Calculated properties

Cs2 Se3 Te1 in Cm, wavelength: 2090
functional: crystal optics for second-harmonic generation (r2SCAN+rVV10's bands, shifted to HSE06's gap)
walk-off of the best phase-matched direction at 2090 nm: 3.0 degrees
birefringence at 2090 nm: 0.159
shortest phase-matched harmonic: 491 nm